DFT results

CdPt2Rb2 in R-3m, rhombohedral was studied in r²SCAN+rVV10, where its position of the reflectivity dip equals 390 nm and its dip reflectivity R_dip equals 24 %. Cu3Mn2F12·12H2O in P-1 was studied in r²SCAN+U, where its hole eff. mass (2° from c) equals 2.1 mₑ, its hole effective mass at 15° from the b axis equals 18 mₑ and its hole effective mass at 15° from the normal to the bc plane equals 25 mₑ. Ti3NbSe8 in R-3m was studied in r²SCAN+rVV10, where its electric field gradient V_zz at Ti equals -2.85 ×10²¹ V/m², its electric field gradient asymmetry η at the titanium nucleus equals 0.33, its absolute value of eQV_zz/h at the titanium nucleus equals 17.0 MHz, its maximum titanium nuclear quadrupole resonance (NQR) frequency equals 3.61 MHz, its electric field gradient V_zz at Nb equals -5.60 ×10²¹ V/m² and its electric field gradient asymmetry η at the niobium nucleus equals 0.00. Tl2CaCuCl6 in P4/mmm was studied in HSE06, where its computed E_gap equals 0.92 eV. VFeCoRu in Pmmm was studied in r2SCAN, where its number of electrons in occupied 3d states per V atom equals 3.9, its occupied V 3d band centre relative to E_F equals -2.55 eV, its number of electrons in occupied 3d states per Fe atom equals 6.5, its occupied Fe 3d band centre relative to E_F equals -3.73 eV, its number of electrons in occupied 3d states per Co atom equals 7.7 and its occupied Co 3d band centre relative to E_F equals -2.82 eV. CsRbSiTe3 in C2/m was studied in r²SCAN+rVV10, where its m_e* equals 0.90 mₑ. Within r2SCAN, Ni4BP in C2/c, monoclinic is found to have a d_NN(Ni–B) of 2.08 Å and a d_NN(Ni–P) of 2.23 Å. Within r²SCAN+U, CsFePaO5 in C2/c is found to have a mean atomic volume of 17.8 Å³/atom. CoFePO4F in Cc, monoclinic was studied in r²SCAN+U, where its net magnetic moment μ equals 0.00 μB per atom. Li2BF5 in I41/amd, tetragonal was studied in r2SCAN, where its Pugh's ratio B/G equals 1.77, its speed of sound (longitudinal) equals 6.07 km s⁻¹, its S-wave velocity V_S equals 3.45 km s⁻¹, its average acoustic velocity equals 3.83 km s⁻¹, its θ_D equals 531 K and its minimal lattice thermal conductivity (k_min) equals 1.6 W/m·K. Within r2SCAN, palladium silicide (Pd2Si) in Pnma, orthorhombic is found to have an elastic modulus c44 of 66.4 GPa, an elastic modulus c55 of 25.1 GPa and an elastic modulus c66 of 100 GPa. Within r²SCAN+rVV10, RbCr5Te8 in C2/m is found to have an electric field gradient V_zz at Rb of 3.33 ×10²¹ V/m², an electric field gradient asymmetry η at the rubidium nucleus of 0.73, an absolute value of eQV_zz/h at the rubidium nucleus of 10.8 MHz and a maximum rubidium nuclear quadrupole resonance (NQR) frequency of 5.85 MHz. Bi5Y6Te in C2/m, monoclinic was studied in r²SCAN+rVV10, where its CIELAB lightness equals 70, its a* (CIELAB colour) equals -1, its CIELAB b* (+ yellow, − blue) equals 1 and its CIELAB chroma equals 1. Rb4InBr5 in I4 was studied in r²SCAN+rVV10, where its electron mass m* in the basal (ab) plane equals 49 mₑ and its c-axis electron effective mass equals 0.21 mₑ. MnCr(PO4)2 in P21/m was studied in r²SCAN+U, where its bulk modulus equals 75 GPa. Ba2AuGa7 in P-4m2 was studied in r2SCAN (remark: metallic, and in good metals electrons carry most of the heat), where its Pugh's ratio B/G equals 2.09, its speed of sound (longitudinal) equals 3.60 km s⁻¹, its S-wave velocity V_S equals 1.95 km s⁻¹, its average acoustic velocity equals 2.17 km s⁻¹, its θ_D equals 229 K and its minimal lattice thermal conductivity (k_min) equals 0.52 W/m·K. Rh2CrSc in P4/mmm, tetragonal was studied in r2SCAN, where its ΔE_f equals -0.59 eV per atom. CsCrO3F in Cc was studied in r²SCAN shifted to the HSE06 gap, where its photon energy hν at the 1 per micron onset of direct absorption equals 4.46 eV, its computed E_onset − E_g equals 0.02 eV, its photon energy hν at the 10 per micron onset of direct absorption equals 4.57 eV, its α at 589 nm (direct transitions only) equals 0.00 per μm and its ideal PCE at 0.5 μm absorber thickness (direct transitions only) equals 0.0 %. Within r²SCAN+rVV10, HfBa2SeS3 in Immm, orthorhombic is found to have an electron DOS effective mass of 0.86 mₑ, an effective density of states in the conduction band at room temperature of 2e+19 cm^-3, an energy of the next conduction band above the lowest one of 0.88 eV, a m_h of 0.98 mₑ, an effective hole mass for density of states calculations of 2.2 mₑ and an effective DOS N_v (T = 300 K) of 8.3e+19 cm^-3. SrAu6Ge2 in P4/mmm was studied in r2SCAN, where its bulk resistivity times mean free path along the axis where the product is largest equals 17.9 ×10⁻¹⁶ Ω m². LiCu2AsSe4 in I-42m was studied in r2SCAN, where its computed E_gap equals 0.23 eV. HgRb2GeO4 in I-4, tetragonal was studied in r2SCAN, where its number of electrons in occupied 4p states per Ge atom equals 1.0, its germanium 4p band centre (filled states only, valence band top at zero) equals -3.27 eV, its number of electrons in occupied 2p states per O atom equals 5.2 and its oxygen 2p band centre (filled states only, valence band top at zero) equals -1.80 eV. AlAg2Pd3 in Cmmm, orthorhombic was studied in r2SCAN, where its ε_2 at 0.5 eV excluding the intraband (Drude) term equals 60, its ε_2 at 0.75 eV excluding the intraband (Drude) term equals 32, its ε_2 at 1 eV excluding the intraband (Drude) term equals 23, its ε_2 at 1.25 eV excluding the intraband (Drude) term equals 21, its ε_2 at 1.5 eV excluding the intraband (Drude) term equals 18 and its ε_2 at 2 eV excluding the intraband (Drude) term equals 12. ScCo4Zn8 in I4/mmm was studied in r2SCAN, where its electric field gradient V_zz at Sc equals 3.10 ×10²¹ V/m², its electric field gradient asymmetry η at the scandium nucleus equals 0.00, its absolute value of eQV_zz/h at the scandium nucleus equals 16.5 MHz, its maximum scandium nuclear quadrupole resonance (NQR) frequency equals 3.53 MHz, its electric field gradient V_zz at Co equals 2.07 ×10²¹ V/m² and its electric field gradient asymmetry η at the cobalt nucleus equals 0.20. IrSc2BiO8 in Cmmm, orthorhombic was studied in r2SCAN, where its m_e* equals 8.70 mₑ. PaYTl2Se4 in P2/m, monoclinic was studied in r²SCAN+rVV10, where its mean atomic volume equals 28.9 Å³/atom. Within r2SCAN, Gd5Ge3O in P63/mcm is found to have a d_NN(Gd–O) of 2.53 Å and a d_NN(Gd–Ge) of 2.95 Å. SnBaS3 in C2/c, monoclinic was studied in r²SCAN+rVV10, where its m_e* equals 0.96 mₑ. Within r²SCAN with spin–orbit coupling, MnVTi4 in C2/m, monoclinic is found to have a spin contribution to the magnetization of 0.20 T. SrCaAsBr in R3m was studied in r²SCAN+rVV10, where its ΔE_f equals -1.82 eV per atom. Within r²SCAN+rVV10, C16H8BrClF3NO in P-1, triclinic is found to have a number of electrons in occupied 2p states per C atom of 2.6, a carbon 2p band centre (filled states only, valence band top at zero) of -5.58 eV, a number of electrons in occupied 1s states per H atom of 0.7, a hydrogen 1s band centre (filled states only, valence band top at zero) of -6.37 eV, a number of electrons in occupied 2p states per O atom of 4.2 and an oxygen 2p band centre (filled states only, valence band top at zero) of -6.39 eV. Within r2SCAN, Al2Sc2Ge2C in I4/mmm, tetragonal is found to have an absolute value of eQV_zz/h at the aluminum nucleus of 15.6 MHz, a maximum aluminum nuclear quadrupole resonance (NQR) frequency of 4.47 MHz, an electric field gradient V_zz at Ge of 1.56 ×10²¹ V/m², an electric field gradient asymmetry η at the germanium nucleus of 0.00, an absolute value of eQV_zz/h at the germanium nucleus of 7.38 MHz and a maximum germanium nuclear quadrupole resonance (NQR) frequency of 1.23 MHz.